DFT results

Pt (Fm-3m), neutral O interstitial, 27-atom cell, from the pure elements | PBE (remark: doubtful: it includes the strain energy of another functional's geometry) | E_form 3.21 eV
NbWTe4 (P-6m2), Sc substituting for Nb, 1 in 4 | rev-vdW-DF2 | electronic density of states near the Fermi level (within about 0.4 eV) 0.487 states/eV per atom
ordered K2LiAs0.5P0.5 (Amm2), neutral K vacancy (site 2 of 2), -3% biaxial strain in the (001) plane of the ordered structure, 32-atom supercell | PBE | average nearest-neighbor outward relaxation at the defect site -0.128 Å | largest host-atom relaxation distance 0.657 Å
NaBa2O6Cl (Fm-3m) | PBEsol (remark: doubtful) | hole effective mass (harmonic mean over directions) 1.885 m₀